DFT results

ScInO3 (Pna21, orthorhombic) by DFT-PBEsol → mean electron mass 0.37 electron masses
hexagonal Pd2Ge (P-62m), (10-10) surface, 11.5 Å film by DFT (LDA) → density of states within about 0.2 eV of the Fermi level 0.282 states/eV per atom
2H-WSe2 (P63/mmc), neutral W interstitial, 24-atom cell, Se-rich by DFT-PBE (remark: doubtful: it includes the strain energy of another functional's geometry) → defect formation energy 7.70 eV
(001)-oriented B27 TiSi surface, 7.5 Å film by DFT-PBE → surface energy 2.41 J/m²
Mg2MnB6 (C2/m, monoclinic), neutral H in an interstitial position, 27-atom cell by DFT-PBEsol (remark: doubtful) → net spin moment of the cell 6.322 μB
Al2Ga4P3As3 (P1) by PBEsol+D3 (remark: doubtful: it includes the strain energy of another functional's geometry) → energy of formation -0.39 eV per atom
(100)-oriented KAlF4 surface (I-4m2, tetragonal), 18.3 Å film by DFT-PBE → ionization potential 8.88 eV
CePd2Ga2 (P4/nmm), (100) surface, 4.2 Å film by DFT-PBEsol → net moment 0.26 μB per atom
Ta2Nb4CN2 (C2) by DFT-PBEsol → density of states within about 0.4 eV of the Fermi level 0.353 states/eV per atom
HfWN2 (P-6) by PET-OMat-S (machine-learned potential) → volume 11.8 Å³ per atom
NiAs-type CrSb (P63/mmc), (11-20) surface, 3.9 Å film by DFT (LDA) (remark: doubtful: it includes the strain energy of another functional's geometry) → surface energy 1.06 J/m²
InGa3Sb4 (Pmm2) by MACE-MPA-0 (machine-learned potential) → bulk modulus 47 GPa
LaIrSi3 (I4mm, tetragonal), Al on the Si site (5-fold site), 16.7% Al by DFT (r2SCAN) → density of states within about 0.4 eV of the Fermi level 0.299 states/eV per atom
(11-20)-oriented Si2GeSn surface (P3m1, trigonal), 4.1 Å film, hydrogen-capped by hybrid DFT (HSE06) → calculated band gap 3.46 eV
Si5C (P-6m2, hexagonal), neutral Si vacancy defect (site 1 of 5), 36-atom cell by LAK → density of states within about 0.4 eV of the Fermi level 0.201 states/eV per atom
Al3NAs2 (I-4m2, tetragonal), Si on the As site, 1 in 10 by r2SCAN0 (remark: doubtful) → net spin moment of the cell 0.248 μB, largest spin moment on one atom 0.049 μB
TiAl3, (100) film, about 10 Å thick, with Co for the outermost Al by DFT-PBE → net moment 0.02 μB per atom
Hg2SO4 (P2/c), neutral O vacancy (site 1 of 2), 28-atom cell, from the pure elements by SevenNet-0+D3(BJ) (machine-learned potential) → defect formation energy 2.22 eV
(100)-oriented HfTi5N6 surface (C2/m, monoclinic), 12.9 Å film by DFT-PBE → density of states within about 0.2 eV of the Fermi level 0.444 states/eV per atom
MoAl12 (Im-3, cubic) by PET-OMAD-S (machine-learned potential) → volume 16.4 Å³ per atom
In3GaP4 (P3m1, trigonal), neutral P vacancy defect (site 3 of 8), 48-atom cell by DFT-PBEsol (remark: doubtful: the moment doesn't fit the electron count, so bands are partly filled on this k-mesh) → calculated gap between filled and empty levels 0.000 eV
TiSn2S6, Hf on the Sn site in a sheet, 1 in 6 by hybrid DFT (HSE06) (remark: doubtful: the step to a band edge, which was taken from another method's bands, may not hold here) → electron affinity 5.47 eV
TaNbP2 (Cm, monoclinic) by DFT-PBE → calculated gap between filled and empty levels 0.000 eV
Sn2SSe (Amm2, orthorhombic), nanosheet, 1 layer by rev-vdW-DF2 (remark: doubtful) → electron affinity 3.48 eV